tetragonal Mg₃Zn₂S₅ (#139) by PBEsol -> formation energy from the elements -1.11 eV atom⁻¹
AgLaNCl (R3m) by PBE (remark: doubtful: it includes the strain energy of another functional's geometry) -> formation energy from the elements -0.96 eV atom⁻¹
monoclinic Pt₂AuAg (#10) by PBEsol -> formation energy from the elements -0.03 eV atom⁻¹
trigonal WMoAl₁₀ (#149) by r2SCAN -> formation energy from the elements -0.23 eV atom⁻¹
rhombohedral VTaC₂ (#166) by MACE-MPA-0 (machine-learned potential) -> formation energy from the elements -0.53 eV atom⁻¹
orthorhombic CaMgAsBr (#25) by PBEsol -> formation energy from the elements -1.04 eV atom⁻¹
hexagonal TaSiC₂ (#186) by optB88-vdW (remark: doubtful: it includes the strain energy of another functional's geometry) -> formation energy from the elements 0.03 eV atom⁻¹
cubic Cd₃Sb₂ (#224) by PBE -> formation energy from the elements 0.17 eV atom⁻¹; vs experimental value: Cd3Sb2 (phase not stated): formation enthalpy -4 kcal/mol (298 K)
trigonal NbPt₃SSe₇ (#156) by LDA -> formation energy from the elements -0.49 eV atom⁻¹
defect chalcopyrite HgGa₂Se₄ (#82) by PBEsol -> formation energy from the elements -0.50 eV atom⁻¹
tetragonal ScAlAs₂ (#141) by PBEsol -> formation energy from the elements -0.72 eV atom⁻¹
monoclinic Al₄S₃Se₃ (#10) by r2SCAN (remark: doubtful: it includes the strain energy of another functional's geometry) -> formation energy from the elements -1.03 eV atom⁻¹